{"formula": "Ni4Zn", "sg": "I4/m, no. 87", "xc": "DFT (r2SCAN)", "elastic constant (C11) [GPa]": 286, "elastic constant (C12) [GPa]": 136, "elastic constant (C13) [GPa]": 164, "elastic constant (C33) [GPa]": 259, "elastic constant (C44) [GPa]": 125, "elastic constant (C66) [GPa]": 94.6}
{"formula": "As3EuNi5", "sg": "Cmcm, no. 63", "xc": "DFT (r2SCAN)", "states at the Fermi level per eV per atom of its element (Eu 5d)": 0.38, "states at the Fermi level per eV per atom of its element (Eu 4f)": 0.42, "states at the Fermi level per eV per atom of its element (Ni 3d)": 0.59, "states at the Fermi level per eV per atom of its element (As 4s)": 0.028, "states at the Fermi level per eV per atom of its element (As 4p)": 0.31}
{"formula": "F8In2Sr", "sg": "C2/m, no. 12", "xc": "DFT (r2SCAN)", "elastic constant (C44) [GPa]": 32.5, "elastic constant (C55) [GPa]": 52.9, "elastic constant (C66) [GPa]": 9.5, "elastic constant (C15) [GPa]": -4.4, "elastic constant (C25) [GPa]": -15.6, "elastic constant (C35) [GPa]": -16.2}
{"formula": "BaRuIrB2", "sg": "I-4m2", "xc": "DFT (r2SCAN)", "interband ε2 (3 eV)": 9.1, "interband ε2 (5 eV)": 7.6}
{"formula": "InNi2Zr2", "sg": "P4_2/mnm, no. 136", "xc": "DFT (r2SCAN)", "interband ε2 (3 eV)": 19, "interband ε2 (5 eV)": 9.8}
{"formula": "AlCaMg2", "sg": "Cmcm, no. 63", "xc": "DFT (r2SCAN)", "formation energy [eV per atom]": -0.1}
{"formula": "Br6Rb5Sr", "sg": "C2/m, no. 12", "xc": "r2SCAN+rVV10", "volume [Å³ per atom]": 41}
{"formula": "AgCuPd2Sc4", "sg": "R-3m, no. 166", "xc": "DFT (r2SCAN)", "remark": "metallic, and in good metals electrons carry most of the heat", "bulk over shear modulus": 3.12, "longitudinal sound speed [km/s]": 4.85, "transverse sound speed [km/s]": 2.30, "mean sound speed [km/s]": 2.59, "Debye temperature [K]": 293, "minimum lattice thermal conductivity [W/(m K)]": 0.76}